Computed values

Ta2Pd4Hg3 (C2/m) by PET-OMAD-S (machine-learned potential) -> formation energy per atom -0.16 eV atom⁻¹
BaSrCdAs2 (Cmc2_1, no. 36) by PET-OMat-S (machine-learned potential) -> formation energy per atom -0.96 eV atom⁻¹